Calculated properties

| formula | space group | case | experiment | functional | remark | result |
|---|---|---|---|---|---|---|
| tetragonal ordered InP0.8Sb0.2 | I-4m2, tetragonal | - | - | GGA-PBEsol | without LO-TO splitting | highest-frequency Γ mode without LO–TO splitting 313 cm-1 |
| rhombohedral Al1 In1 S4 Zn1 | R3m, rhombohedral | (11-20) slab, 5.9 Å film | - | GGA-PBE | doubtful: the cells may differ in a second way, such as a distortion that only some of them made, so their differences needn't come from the stated change | calculated smallest direct gap 1.406 eV |
| tetragonal Al2 Ni1 Ta1 | I-4m2, tetragonal | (100) slab, 3.8 Å film | - | vdW-DF2 | - | calculated band gap Eg 0.00 eV |
| monoclinic ordered Mg0.6Zn0.4O | C2/m, monoclinic | (100) slab, 13.0 Å film | - | MACE-MPA-0 (machine-learned potential) | - | surface energy σ 2.20 J m⁻² |
| MgZn4S5 | Imm2 | - | - | r2SCAN meta-GGA | - | electron band mass 0.21 mₑ |
| hexagonal Br1 Mo1 P1 | P63mc, hexagonal | 2D sheet, 2 layers | - | r²SCAN+D3(BJ)-ATM | - | calculated band gap Eg 0.00 eV |
| In2AlGaO6 | Pm | - | - | GGA-PBE | - | electron band mass 0.22 mₑ |
| tetragonal Ir1 Pd1 | P4/mmm, tetragonal | - | - | PW91 | - | average volume per atom 14.7 Å³/atom |
| monoclinic In1 O8 Sc1 Ta2 | P2, monoclinic | - | - | r2SCAN meta-GGA | doubtful | mh* (harmonic average over directions) 2.697 mₑ |
| half-Heusler YNiBi | - | (110) slab, 11.3 Å film | - | GGA-PBEsol | - | ⟨dNN⟩ 2.678 Å; distance between the top and bottom atomic planes of the slab 9.379 Å; minimum distance between any two atoms 2.550 Å |
| Y3In2Ga2AlN8 | C222 | - | - | GGA-PBEsol | - | crystal density 6.604 g/cm^3; ⟨dNN⟩ 2.160 Å; cell length a 6.579 Å; cell length b 8.921 Å; cell length c 6.639 Å; mean separation ⟨d⟩ between indium and its 6 closest neighbors 2.291 Å |
| 3C-SiC | F-43m | - | band gap = 2.3 eV (β (cubic, 3C)) | HSE06@PBE | - | calculated band gap Eg 2.26 eV |
| monoclinic AlNbO4 | C2/m | (100) surface, 11.6 Å film | - | GGA-PBEsol | - | electron affinity 4.39 eV |
| MnP-type PdSi | Pnma, orthorhombic | (100) slab, 5.5 Å film | - | WC | doubtful | density of states N(E) averaged over approximately EF ± 0.2 eV 0.417 states/eV per atom |
| orthorhombic Mo1 S1 Te3 W1 | Pmc21, orthorhombic | 2D sheet, 1 layer | - | DFT-LDA | doubtful | IP 4.89 eV |
| tetragonal Al1 Cu1 Ni1 | I4mm, tetragonal | - | - | MACE-MPA-0 (machine-learned potential) | without LO-TO splitting | highest-frequency Γ mode without LO–TO splitting 291 cm-1 |
| trigonal Ag5 Co2 Pd2 Sn3 | P3m1, trigonal | - | - | DFT-LDA | doubtful: it includes the strain energy of another functional's geometry | mixing energy relative to Co4Ag5Sn3 and Pd4Ag5Sn3 in the P3m1 structure 14.84 meV atom⁻¹ |
| In2AlP2Sb | P-3m1 | (11-20) surface, 3.8 Å film | - | GGA-PBEsol | - | E_vac − EF 4.70 eV |
| trigonal Al1 Ga1 In1 P3 | P3m1, trigonal | (11-20) slab, 5.9 Å film | - | HSE06 hybrid DFT | - | calculated band gap Eg 1.19 eV |
| monoclinic Mg2 O3 Zn1 | C2/m, monoclinic | (001) slab, 11.3 Å film | - | GGA-PBEsol | - | surface energy σ 1.44 J m⁻² |
| orthorhombic Cu3 Ni2 | Immm, orthorhombic | (001) slab, 12.7 Å film | - | GGA-PBE | - | calculated band gap Eg 0.00 eV |
| tetragonal I1 Mg1 Sc1 Se2 | I-4m2, tetragonal | - | - | HSEsol | - | calculated largest gap near EF 2.601 eV; calculated E_LUMO − E_HOMO 2.601 eV |
| Bi2Sb2Se3Te3 | Cm | (010) surface, 4.2 Å film | - | HSE06@PBE | - | calculated band gap Eg 2.37 eV |
| rhombohedral Al1 Ga1 In2 S6 | R3, rhombohedral | - | - | PBE+D4+SOC | - | formation energy per atom -0.80 eV atom⁻¹ |
| tetragonal Al1 In2 Sb3 | I-4m2, tetragonal | (100) slab, 9.1 Å film | - | LAK | - | calculated band gap Eg 1.01 eV |
| thortveitite-type In2Si2O7 | - | (110) slab, 10.4 Å film | - | HSE06@PBE | - | calculated band gap Eg 4.09 eV |
| TaNbWC3 | Imm2 | (010) surface, 8.9 Å film | - | RPBE | doubtful: it includes the strain energy of another functional's geometry | surface energy σ 1.13 J m⁻² |
| monoclinic Bi3 Sb1 Te6 | Cm, monoclinic | - | - | PBE+D3(BJ) | - | mean spacing of neighbouring layers 10.01 Å |
| tetragonal Fe1 Mo1 Ni1 Pt1 | P4mm, tetragonal | (110) slab, 3.8 Å film | - | GGA-PBE | - | magnetic moment 0.95 μB/atom |
| orthorhombic Co1 Fe1 Mn1 Ni1 | Pmm2, orthorhombic | - | - | PET-OMat-S (machine-learned potential) | - | bulk modulus B 120 GPa |
| Al2NP | R3m | Ge substituting for P, 7.69% Ge | - | HSE06 hybrid DFT | doubtful | net spin magnetic moment per cell 1 Bohr magnetons |
| rhombohedral ordered GaAs0.75Sb0.25 | R3m, rhombohedral | substitutional tellurium on the arsenic site (Te_As) (site 2 of 3), 1 in 12 | - | PBEsol+D3 | doubtful: it includes the strain energy of another functional's geometry | substitutional energy 0.46 eV |